Simulation summary

We ran DFT-r2SCAN on Y5MgAl3 [P63/mcm] and found that its reflectance (450 nm) is 44 %, its reflectance (550 nm) is 47 %, its reflectance (633 nm) is 48 % and its reflectance (650 nm) is 50 %.

When La₅Pt₂As [I4/mcm] is calculated with DFT-r2SCAN, the reflectance (450 nm) is 35 %, the reflectance (550 nm) is 48 %, the reflectance (633 nm) is 59 % and the reflectance (650 nm) is 59 %.